Computed values

Q: What does r²SCAN shifted to the HSE06 gap give for PuSbO5 (space group #15)?
A: The absorption threshold for vertical transitions at α = 1 μm⁻¹ is 3.29 eV, the computed E_onset − Eg is 0.16 eV, the absorption threshold for vertical transitions at α = 10 μm⁻¹ is 4.31 eV, the absorption coefficient at 589 nm from direct transitions is 0.00 per μm and the theoretical maximum power conversion efficiency of a 0.5 μm thick solar cell from direct absorption is 2.2 %.

Task: estimate the r²SCAN shifted to the HSE06 gap result for terbium sesquioxide (Tb2O3) (space group #164) (remark: 4f levels left out).
Answer: absorption threshold for vertical transitions at α = 1 μm⁻¹ 5.98 eV, computed E_onset − Eg 0.32 eV, absorption threshold for vertical transitions at α = 10 μm⁻¹ 6.19 eV, absorption coefficient at 589 nm from direct transitions 0.00 per μm and theoretical maximum power conversion efficiency of a 0.5 μm thick solar cell from direct absorption 0.0 %

Task: estimate the r²SCAN shifted to the HSE06 gap result for Cs3Rb2ReO6 (space group #12).
Answer: absorption threshold for vertical transitions at α = 1 μm⁻¹ 3.92 eV, computed E_onset − Eg 0.33 eV, absorption threshold for vertical transitions at α = 10 μm⁻¹ 4.13 eV, absorption coefficient at 589 nm from direct transitions 0.00 per μm and theoretical maximum power conversion efficiency of a 0.5 μm thick solar cell from direct absorption 0.1 %

Q: What does r²SCAN shifted to the HSE06 gap + SOC give for PaO2Br (space group #63)?
A: The absorption threshold for vertical transitions at α = 1 μm⁻¹ is 3.64 eV, the computed E_onset − Eg is 0.17 eV, the absorption threshold for vertical transitions at α = 10 μm⁻¹ is 3.85 eV, the absorption coefficient at 589 nm from direct transitions is 0.00 per μm and the theoretical maximum power conversion efficiency of a 0.5 μm thick solar cell from direct absorption is 0.7 %.

Task: estimate the r²SCAN+U shifted to the HSE06 gap result for ordered Ba0.5Sr0.5Fe2O4 (space group #36).
Answer: absorption threshold for vertical transitions at α = 1 μm⁻¹ 4.58 eV, computed E_onset − Eg 0.05 eV, absorption threshold for vertical transitions at α = 10 μm⁻¹ 4.69 eV, absorption coefficient at 589 nm from direct transitions 0.00 per μm and theoretical maximum power conversion efficiency of a 0.5 μm thick solar cell from direct absorption 0.0 %

Q: What does r²SCAN shifted to the HSE06 gap give for Cu3P8S6Cl3 (space group #62)?
A: The absorption threshold for vertical transitions at α = 1 μm⁻¹ is 3.07 eV, the computed E_onset − Eg is 0.13 eV, the absorption threshold for vertical transitions at α = 10 μm⁻¹ is 3.74 eV, the absorption coefficient at 589 nm from direct transitions is 0.00 per μm and the theoretical maximum power conversion efficiency of a 0.5 μm thick solar cell from direct absorption is 3.6 %.

Task: estimate the r²SCAN+U+rVV10 shifted to the HSE06 gap result for Na2MnCl4 (space group #65).
Answer: absorption threshold for vertical transitions at α = 1 μm⁻¹ 6.15 eV, computed E_onset − Eg 0.98 eV, absorption threshold for vertical transitions at α = 10 μm⁻¹ 6.89 eV, absorption coefficient at 589 nm from direct transitions 0.00 per μm and theoretical maximum power conversion efficiency of a 0.5 μm thick solar cell from direct absorption 0.0 %

Task: estimate the r²SCAN+rVV10 shifted to the HSE06 gap result for K3AuBr2 (space group I4/mmm).
Answer: absorption threshold for vertical transitions at α = 1 μm⁻¹ 3.60 eV, computed E_onset − Eg 0.11 eV, absorption threshold for vertical transitions at α = 10 μm⁻¹ 3.61 eV, absorption coefficient at 589 nm from direct transitions 0.00 per μm and theoretical maximum power conversion efficiency of a 0.5 μm thick solar cell from direct absorption 0.9 %

Q: What does r²SCAN+rVV10 shifted to the HSE06 gap give for C18H24FeN14O6 (space group R-3)?
A: The absorption threshold for vertical transitions at α = 1 μm⁻¹ is 3.16 eV, the computed E_onset − Eg is 0.02 eV, the absorption threshold for vertical transitions at α = 10 μm⁻¹ is 4.49 eV, the absorption coefficient at 589 nm from direct transitions is 0.00 per μm and the theoretical maximum power conversion efficiency of a 0.5 μm thick solar cell from direct absorption is 0.7 %.

Q: What does r²SCAN shifted to the HSE06 gap give for CeOF2 (space group #123)?
A: The absorption threshold for vertical transitions at α = 1 μm⁻¹ is 5.01 eV, the computed E_onset − Eg is 1.32 eV, the absorption threshold for vertical transitions at α = 10 μm⁻¹ is 5.13 eV, the absorption coefficient at 589 nm from direct transitions is 0.00 per μm and the theoretical maximum power conversion efficiency of a 0.5 μm thick solar cell from direct absorption is 0.0 %.

Task: estimate the r²SCAN shifted to the HSE06 gap result for CaV2O6 (space group C2/m).
Answer: absorption threshold for vertical transitions at α = 1 μm⁻¹ 4.54 eV, computed E_onset − Eg 0.03 eV, absorption threshold for vertical transitions at α = 10 μm⁻¹ 4.72 eV, absorption coefficient at 589 nm from direct transitions 0.00 per μm and theoretical maximum power conversion efficiency of a 0.5 μm thick solar cell from direct absorption 0.0 %

Task: estimate the r²SCAN+rVV10 shifted to the HSE06 gap result for K2CdHBr5 (space group #36).
Answer: absorption threshold for vertical transitions at α = 1 μm⁻¹ 4.28 eV, computed E_onset − Eg 0.32 eV, absorption threshold for vertical transitions at α = 10 μm⁻¹ 4.99 eV, absorption coefficient at 589 nm from direct transitions 0.00 per μm and theoretical maximum power conversion efficiency of a 0.5 μm thick solar cell from direct absorption 0.0 %

Task: estimate the r²SCAN+rVV10 shifted to the HSE06 gap result for Sr2GeBr6 (space group #14).
Answer: absorption threshold for vertical transitions at α = 1 μm⁻¹ 4.19 eV, computed E_onset − Eg 0.16 eV, absorption threshold for vertical transitions at α = 10 μm⁻¹ 4.33 eV, absorption coefficient at 589 nm from direct transitions 0.00 per μm and theoretical maximum power conversion efficiency of a 0.5 μm thick solar cell from direct absorption 0.0 %

Q: What does r²SCAN+rVV10 shifted to the HSE06 gap give for C10H20I2Si2 (space group #2)?
A: The absorption threshold for vertical transitions at α = 1 μm⁻¹ is 3.42 eV, the computed E_onset − Eg is 0.01 eV, the absorption threshold for vertical transitions at α = 10 μm⁻¹ is 3.43 eV, the absorption coefficient at 589 nm from direct transitions is 0.00 per μm and the theoretical maximum power conversion efficiency of a 0.5 μm thick solar cell from direct absorption is 1.6 %.

Task: estimate the r²SCAN shifted to the HSE06 gap + SOC result for CsNI (space group #12).
Answer: absorption threshold for vertical transitions at α = 1 μm⁻¹ 4.33 eV, computed E_onset − Eg 0.21 eV, absorption threshold for vertical transitions at α = 10 μm⁻¹ 6.07 eV, absorption coefficient at 589 nm from direct transitions 0.00 per μm and theoretical maximum power conversion efficiency of a 0.5 μm thick solar cell from direct absorption 0.0 %

Task: estimate the r²SCAN shifted to the HSE06 gap result for LaBi3V4O16 (space group #21).
Answer: absorption threshold for vertical transitions at α = 1 μm⁻¹ 4.01 eV, computed E_onset − Eg 0.02 eV, absorption threshold for vertical transitions at α = 10 μm⁻¹ 4.01 eV, absorption coefficient at 589 nm from direct transitions 0.00 per μm and theoretical maximum power conversion efficiency of a 0.5 μm thick solar cell from direct absorption 0.0 %

Q: What does r²SCAN shifted to the HSE06 gap give for KNa2AsO4 (space group #121)?
A: The absorption threshold for vertical transitions at α = 1 μm⁻¹ is 6.06 eV, the computed E_onset − Eg is 0.52 eV, the absorption threshold for vertical transitions at α = 10 μm⁻¹ is 6.48 eV, the absorption coefficient at 589 nm from direct transitions is 0.00 per μm and the theoretical maximum power conversion efficiency of a 0.5 μm thick solar cell from direct absorption is 0.0 %.

Task: estimate the r²SCAN shifted to the HSE06 gap result for TeO2 (space group C2).
Answer: absorption threshold for vertical transitions at α = 1 μm⁻¹ 4.38 eV, computed E_onset − Eg 0.06 eV, absorption threshold for vertical transitions at α = 10 μm⁻¹ 4.79 eV, absorption coefficient at 589 nm from direct transitions 0.00 per μm and theoretical maximum power conversion efficiency of a 0.5 μm thick solar cell from direct absorption 0.0 %

Task: estimate the r²SCAN+U shifted to the HSE06 gap result for NaPb2VF8 (space group #2).
Answer: absorption threshold for vertical transitions at α = 1 μm⁻¹ 5.52 eV, computed E_onset − Eg 1.87 eV, absorption threshold for vertical transitions at α = 10 μm⁻¹ 7.14 eV, absorption coefficient at 589 nm from direct transitions 0.00 per μm and theoretical maximum power conversion efficiency of a 0.5 μm thick solar cell from direct absorption 0.0 %

Q: What does r²SCAN shifted to the HSE06 gap give for PuTa4O12 (space group I4/mmm)?
A: The absorption threshold for vertical transitions at α = 1 μm⁻¹ is 3.08 eV, the computed E_onset − Eg is 0.21 eV, the absorption threshold for vertical transitions at α = 10 μm⁻¹ is 4.47 eV, the absorption coefficient at 589 nm from direct transitions is 0.00 per μm and the theoretical maximum power conversion efficiency of a 0.5 μm thick solar cell from direct absorption is 3.6 %.

Q: What does r²SCAN+rVV10 shifted to the HSE06 gap give for C11H12N2OS (space group #2)?
A: The absorption threshold for vertical transitions at α = 1 μm⁻¹ is 4.27 eV, the computed E_onset − Eg is 0.06 eV, the absorption threshold for vertical transitions at α = 10 μm⁻¹ is 4.27 eV, the absorption coefficient at 589 nm from direct transitions is 0.00 per μm and the theoretical maximum power conversion efficiency of a 0.5 μm thick solar cell from direct absorption is 0.0 %.

Task: estimate the r²SCAN shifted to the HSE06 gap result for orthorhombic lithium orthothiostannate.
Answer: absorption threshold for vertical transitions at α = 1 μm⁻¹ 3.51 eV, computed E_onset − Eg 0.04 eV, absorption threshold for vertical transitions at α = 10 μm⁻¹ 3.77 eV, absorption coefficient at 589 nm from direct transitions 0.00 per μm and theoretical maximum power conversion efficiency of a 0.5 μm thick solar cell from direct absorption 1.2 %

Q: What does r²SCAN shifted to the HSE06 gap give for NaDyP2S6 (space group #2) (remark: 4f levels left out)?
A: The absorption threshold for vertical transitions at α = 1 μm⁻¹ is 3.77 eV, the computed E_onset − Eg is 0.20 eV, the absorption threshold for vertical transitions at α = 10 μm⁻¹ is 4.21 eV, the absorption coefficient at 589 nm from direct transitions is 0.00 per μm and the theoretical maximum power conversion efficiency of a 0.5 μm thick solar cell from direct absorption is 0.4 %.

Task: estimate the r²SCAN+rVV10 shifted to the HSE06 gap result for C4H9N4Sb (space group #2).
Answer: absorption threshold for vertical transitions at α = 1 μm⁻¹ 3.77 eV, computed E_onset − Eg 0.24 eV, absorption threshold for vertical transitions at α = 10 μm⁻¹ 4.77 eV, absorption coefficient at 589 nm from direct transitions 0.00 per μm and theoretical maximum power conversion efficiency of a 0.5 μm thick solar cell from direct absorption 0.4 %